DFT results

otherwise H-terminated Si(001)-2×1, band of the antisymmetric deformation of GeH3 bonded to Ge (4 modes per cell) at the reacting site after the step Ge2H6(g) → GeH3* + GeH3* (at the two atoms of one dimer (bare Ge and bare Ge)), 2.4 nm² surface cell / GGA-PBEsol (remark: the product may have lower forms) / harmonic wavenumber (intensity-weighted mean): 840 cm-1
alpha-quartz SiO2 (space group P3221), B_Si-Mg_Si associate, charge 0, C1 symmetry, local vibrational mode: the highest of 4 / r²SCAN (remark: its lab check passed, but had no case like this) / harmonic wavenumber: 1383 cm-1 / harmonic wavenumber (¹⁰B in place of ¹¹B at the defect's B): 1422 cm-1
hydroxylated α-Al2O3(0001), with 15.3 bridging OH per nm², band of the Hf-O stretch of O bonded to two Al and Hf (mixed with the skeletal bend at Al bonded to six O; Al-O stretch of O bonded to two Al and Hf; one mode per cell) at the reacting site after the step O-HfCl3* + H2O → O-HfCl2(OH)* + HCl (earlier: HfCl4 binds at O-H and loses Cl as HCl), 1.4 nm² cell / r²SCAN+rVV10 (remark: such values missed their lab check in r2SCAN+rVV10; the product may have lower forms) / harmonic wavenumber: 772 cm-1 / harmonic wavenumber with D in place of H: 767 cm-1
monoclinic HfO2 (space group P21/c), Si on Hf's site next to interstitial N, charge +2, C1 symmetry, local vibrational mode: the 3rd highest of 4, mainly a stretch of O-Si / PBEsol at r²SCAN's lattice (remark: its lab check passed, but had no case like this) / harmonic wavenumber: 935 cm-1
β-Si3N4(0001) (NH2: 6.0 nm⁻², NH: 6.0 nm⁻²), band of the rock of CH3 bonded to C (the 2nd highest in wavenumber of 3 such; 2 modes per cell) at the reacting site after the step N-H* + Hf(NEtMe)4 → N-Hf(NEtMe)3* + HNEtMe, 1.5 nm² surface cell / GGA-PBEsol (remark: such values missed their lab check in r2SCAN+rVV10; the product may have lower forms) / harmonic wavenumber (intensity-weighted mean): 871 cm-1
clean GaN(0001)-2×2 with Ga adatoms, band of the antisymmetric stretch of H bonded to two Ga (mixed with the symmetric stretch of H bonded to two Ga; one mode per cell) at the reacting site after the step H2(g) → H* + H* (at an adatom and the nearest rest atom (bare Ga and bare Ga)), 1.0 nm² surface cell / r²SCAN+rVV10 (remark: the product may have lower forms) / harmonic wavenumber: 1351 cm-1 / harmonic wavenumber with D in place of H: 956 cm-1